## vacancy-mediated diffusion of substitutional P paired with a vacancy on the Ni sublattice along the Σ3 (112)[1-10] symmetric tilt boundary of CsCl-type NiAl
PBEsol results
remark: not checked against measurements; a path might leave an antisite behind; a lower path may exist
migration barrier (along [11-1]): 2.62 eV

## amorphous In-Ga-Zn oxide (In:Ga:Zn = 2:1:3), O atom (bonded to 2 In and 2 Zn; 2.90 Å from the defect) at interstitial H (charge +1; as a hydroxyl; nearest metals In at 2.5 Å, Zn at 2.6 Å, In at 2.6 Å, Zn at 2.7 Å and Zn at 2.8 Å)
HSE06 on r²SCAN geometries results
remark: such values missed their lab check; a learned potential made the glass
quadrupole coupling C_Q of ¹⁷O: 2.59 MHz

## hydroxylated hexagonal La2O3(0001) with a surface OH concentration of 10.0 × 10¹⁴ cm⁻², surface O atom (bonded to 3 La, and to Al of the adsorbate; 0.3 Å below the adsorbate-free surface's top heavy atom) beside the adsorbed product of the step O-AlMeCl* + H2O → O-AlCl(OH)* + CH4 (earlier: AlMe2Cl monomer binds at O-H and loses Me as CH4), adsorbate coverage of 0.83 per nm²
r²SCAN+rVV10 results
remark: one of several forms of this termination; the surface is metastable, as it has a lower form; the product may have lower forms
shortest bond length O-La: 2.43 Å
longest bond length O-La: 3.12 Å
bond length O-Al (to the adsorbate): 1.72 Å

## amorphous-phase Na2Si2O5, reaction Na-O + H2 → Na-H + H-O of one molecule with one Na-O bond, typical-bond average, N = 2
rev-vdW-DF2 on r²SCAN+rVV10 geometries results
remark: barely checked against measurements; a learned potential made the glass; probably about 0.2 eV too low, to judge by coupled cluster on molecules; the search is unsure in glasses with a metal; many such bonds gave no path; at some sites the attacked bond doesn't fully break; at some sites it includes a lasting rearrangement of the glass
transition-state energy (relative to the free gas and the empty glass): 1.83 eV

## gaseous FeF(CO), name: carbonylfluoroiron
binary-encounter-Bethe (BEB) theory on G0W0 levels//ωB97X-D3(BJ) results
remark: not checked against measurements
total electron-impact ionization cross section at 70 eV: 7.89 Å²
total electron-impact ionization cross section at 100 eV: 8.28 Å²
total electron-impact ionization cross section at 200 eV: 7.53 Å²
total electron-impact ionization cross section at 500 eV: 5.03 Å²
total electron-impact ionization cross section at 1000 eV: 3.22 Å²

## second transition state in the aqueous cleavage of the Si-C bond of SiF3-CH2F (a cluster model of a low-k film, as made or after a plasma) by HF, 3 further explicit waters, etchant at 1 mol/L, associative path; at this point: Si-C breaks and H transfer
B3LYP-D4/C-PCM results
Si-C distance (bond to the leaving group): 2.289 Å
magnitude of the imaginary frequency: 1331 cm-1

## amorphous In-Zn oxide (In:Zn = 1:2), H atom (neighbours Zn at 1.64 Å (which has 3 O), Zn at 1.73 Å (3 O); nearest O at 2.56 and 2.69 Å) at an O vacancy with one H 3.9 Å away (charge -1; as H on metal; the missing O was bonded to 1 In and 3 Zn; the metals nearest to the vacant site are In at 1.7 Å, Zn at 1.8 Å, In at 2.4 Å, In at 2.5 Å and Zn at 3.2 Å)
HSE06 on r²SCAN geometries results
remark: such values missed their lab check, which had only other elements; a learned potential made the glass; it may ionize in a larger cell; metals trap two of the electrons, and in HSE06 such forms are almost never as stable as charge +1; includes a lasting rearrangement of the glass; the sign means little, as η is near 1
quadrupole coupling C_Q of ²H: 0.044 MHz
field-gradient asymmetry η: 0.95

## Ru(C2H5)Cl3 + H → RuCl3 + C2H6 reaction with all species adsorbed on Al/Ru-terminated RuAl(110)
rev-vdW-DF2 results
remark: this method missed its lab check; the saddle is only one stage's, and another may be higher; DFT didn't follow the whole path
activation barrier from the separately adsorbed reactants: 0.85 eV

## unstrained Si0.25Ge0.75(001) with an overlayer of SiO2, O atom (bonded to 2 Si at 1.61 Å with an angle of 135°; 3.5 Å from the defect's centre; 2.2 Å into the amorphous SiO2 from the interface) at a Ge dangling bond (backed by two Ge and one Si) with added F (charge 0; 0.2 Å into the amorphous SiO2 from the interface) in a stack
HSE06 ΔSCF results
remark: atoms' shifts narrowly missed their lab check; one small model of the interface; the alloy is an ordered stand-in
core-level O 1s binding-energy shift (relative to the same atom without the defect): -0.11 eV

## the reaction SiH3Cl* → SiH3* + Cl* on Si-terminated CoSi2(111) precovered with 5.4 Co per nm², 1.12 nm² cell
harmonic transition-state theory on optB88-vdW//rev-vdW-DF2 results
remark: the same calculation in rev-vdW-DF2 missed its lab check on clean surfaces' barriers; an adsorbed state may be short-lived; it may split as it lands; the barrier may be too low, as DFT didn't follow the whole path
log10 of the forward rate constant in s⁻¹ (200 °C): 6.5
log10 of the forward rate constant in s⁻¹ (300 °C): 7.5
log10 of the forward rate constant in s⁻¹ (400 °C): 8.2

## (CH3)3CNH2 on Cp-precovered Mo(110) (2.3 Cp/nm²), surface cell area 1.75 nm²
rev-vdW-DF2 results
remark: this method missed its lab check on clean surfaces
adsorption energy (negative if bound): -1.05 eV

## reaction Rh(Me-amd)(CO)2* → Rh(Me-amd)(CO)* + CO* on Rh(111) precovered with 15.9 Zn per nm², 1.57 nm² cell, Me-amd: N,N'-dimethylacetamidinate
optB88-vdW//rev-vdW-DF2 results
remark: the same calculation in rev-vdW-DF2 missed its lab check on clean surfaces' barriers; the barrier may be too high, as the path starts above the reactants' lowest state
activation barrier from the adsorbed reactant: 0.90 eV
energy of the transition state relative to the gas-phase reactant: -0.55 eV
energy of the transition state less that on the clean surface, both relative to the gas: 2.75 eV